Computed values

1. CoSi2(111) (bare, Si-Co-Si termination), surface Co atom (bonded to 7 Si, and to Si of the adsorbate; 0.4 Å below the adsorbate-free surface's top heavy atom) beside reacted SiH3(NiPr2) (split into C6H16NSi (on Co and Si) and H (on Co and Si)), θ = 0.91 nm⁻²: PBEsol ΔSCF on r2SCAN+rVV10 geometries (remark: its lab check passed, but had no case like this; other products may be lower) ΔE_B(Co 2p3/2) relative to the substrate line 0.10 eV
2. Zn(dmap) adsorbed on Ni(111), dmap: 1-dimethylamino-2-propoxide: optB88-vdW//rev-vdW-DF2 (remark: the same calculation in rev-vdW-DF2 missed its lab check) energy of formation from Zn(s), CH4(g), H2O(g), NH3(g) and H2(g) 2.59 eV
3. amorphous SiO2 with 4.1 Si-CH3 per nm², etch step (*O)3Si(CH3) + H2O(g) → (*O)2Si(CH3)(OH) + *OH (H2O breaking the Si-O back bond), at the Si that starts bonded to O at 1.62, O at 1.64, O at 1.67 and C at 1.85 Å, whose 1.62 Å bond breaks, 1.45 nm² cell: HSE06-D3(BJ)//r2SCAN+rVV10 (remark: not checked against measurements; may include the release of crowding strain; one patch of a glass that a learned potential made; one site of one small amorphous model) energy of reaction (infinitely separated reactants to product) 0.32 eV
4. thermal ALD of RuSi on Ru/Si-terminated CsCl-type RuSi(110) from Ru(tmm)(CO)3, then Si3H8, doses: 10 Pa for 2 s then 100 Pa for 10 s, with 5 s purges, tmm: trimethylenemethane: a mean-field microkinetic model on rev-vdW-DF2 (worse than guessing on published processes) (remark: this model missed its lab check; the model has no sink for the precursor's carbon, so any that stays limits growth; no growth of RuSi; that may be false, as this functional puts deposition too far uphill) net Ru growth per cycle at 100 °C 0.00 atoms/nm², net Si growth per cycle at 100 °C 0.00 atoms/nm²
5. a-InGaO (In:Ga = 1:2), Ga atom (neighbours O at 1.81, 1.84, 1.88 and 1.89 Å; nearest metal In at 3.01 Å; 1.97 Å from the defect) at an O vacancy (charge +1; the missing O was bonded to 3 Ga; nearest metals Ga at 1.9 Å, Ga at 2.0 Å, Ga at 2.5 Å, In at 3.2 Å and Ga at 3.3 Å): DFT (r2SCAN) (remark: a learned potential made the glass; it may ionize in a larger cell; this form is never the stable one in HSE06) s-orbital spin population in the atom's PAW sphere 0.006 electrons, p spin population ρ_p inside the atom's PAW sphere 0.006 electrons, d-orbital spin population in the atom's PAW sphere 0.004 electrons
6. sinoite (disilicon dinitride oxide), titanium atom occupying a silicon lattice site, charge -1, spin 1/2, about C1 symmetry, nucleus: Si with 1 O at 1.63 Å and 3 N at 1.67 to 1.74 Å, 3.02 Å from the atom with the most spin: DD-PBE0 on HSE06 geometries net spin within the atom's Voronoi cell 0.003 electrons
7. SrAg5 (space group #191), geometry optimized at the r²SCAN level: r2SCAN + Boltzmann transport with a constant mean free path (remark: not checked against measurements) transverse ordinary magnetoresistance Δρ/ρ_0 (three-axis mean, B × mean free path = 100 T·nm) 3.9 %, transverse ordinary magnetoresistance Δρ/ρ_0 (three-axis mean, B × mean free path = 1000 T·nm) 66 %, longitudinal orbital magnetoresistance Δρ/ρ at Bℓ = 100 T nm, averaged over three axes 2.0 %, longitudinal orbital magnetoresistance Δρ/ρ at Bℓ = 1000 T nm, averaged over three axes 27 %
8. interstitial H atom near the interface of Al2O3 with GaN(0001), a-Al2O3 on Ga-face GaN(0001), interface 1, 3.7 Å into the a-Al2O3, 1 O neighbours for q = +1, 2 Al for q = -1: HISS (remark: one site in one model; a metastable level in HSE06; the same calculation in HSE06 missed its lab check) trap energy E_T − E_V for the 0/-1 transition, with respect to the GaN valence band 1.21 eV
9. clean Cu2O(111) surface, ordered monolayer of the carboxylic acid C11H5F17O2 (R-COOH → RCOO* + H*, R = 1H,1H,2H,2H-perfluorodecyl, H* on a surface anion): optB88-vdW on rev-vdW-DF2 geometries (remark: not checked against measurements; a non-stoichiometric surface may be more stable; a small difference, which magnifies errors; at one density or more, protons moved, so the layer isn't quite the equation's product; at one density or more, includes a rearrangement of the surface; at one density or more, the reference surface relaxed to a lower form) grafting energy per additional molecule between grafting densities of 1.61 and 2.15 nm⁻² (negative = favourable) -2.7 eV
10. a shorted capacitor of tetragonal (P4mm) KNbO3 (001) between TiC(001) electrodes, 16 cation planes thick, ending in NbO2 below and KO above, rock-salt TiC strained to fit the film, abrupt single-domain model: TASK on r2SCAN+rVV10 geometries (remark: not checked against measurements; the electrode is strained by up to 8.1%; sensitive to the k-mesh; carriers spilled into the film in r2SCAN+rVV10, so barriers and fields reflect a pinned band edge, not the interface) difference in average electron barrier height of the two interfaces (polarization up minus down) -0.09 eV
11. gas-phase protolysis Pt(MeCp)(CH3)3 + HN(CH3)2 → Pt(N(CH3)2)(MeCp)(CH3)2 + CH4: PW6B95-D3(BJ)//ωB97X-D3(BJ) (remark: the same calculation in ωB97M-V missed its lab check on activation energies) 298 K activation enthalpy for the singlet channel measured from the separated-reactant asymptote 184.8 kJ/mol
12. gaseous InCl2(OEt), name: dichloro(ethoxo)indium: B2GP-PLYP-D3(BJ)//ωB97X-D3(BJ) (remark: not checked against measurements; the ion is at best metastable) adiabatic ionization energy 9.48 eV
13. gas-phase electron-impact dissociative ionization e + SiH2Cl2 → SiH2Cl⁺ + Cl + 2e: ωB97M-V//ωB97X-D3(BJ) (remark: not checked against measurements) thermodynamic threshold (T = 0 K) 12.53 eV
14. Ca and Hf co-doped wurtzite GaN (16.7% and 16.7% of cation sites, respectively), (0001)-oriented film at +2% biaxial strain, single Ga32Ca8Hf8N48 special quasirandom structure: DFT (LDA) (remark: the same calculation in HSE06 missed its lab check) theoretical band-gap energy (counting any defect levels) 1.35 eV
15. GaN (P63mc) with Zn on 2.08% of the Ga sites (9.2×10²⁰ cm⁻³), periodic array of neutral dopants, at the undoped r2SCAN lattice, no spin-orbit coupling: LAK on r2SCAN geometries (remark: the same calculation in HSE06 missed its lab check) theoretical energy gap change of the dopant-free host with an equal number of holes in a homogeneous neutralizing background 0.020 eV, increase in the optical gap ΔE_g,opt (undoped host, equal hole density in jellium) 0.247 eV, optical mass of the pristine host at the same hole density with compensating jellium 1.47 mₑ, unscreened plasmon energy of the undoped host at matched hole density in a homogeneous neutralizing background 0.925 eV
16. gaseous Cr(OH)2, name: dihydroxochromium: ωB97M-V//ωB97X-D3(BJ) multiplicity of the electronic ground state 5